Computed values

Compound & System & Method & Remark & Segregation energy from an interstitial site in bulk WSi2 (negative if bound) (most stable site) [eV] \\
\hline
interstitial F at the (112)[1-10] symmetric tilt grain boundary in C11b WSi2 & 0.82 nm² per solute atom & r2SCAN meta-GGA & not checked against measurements & -3.39 \\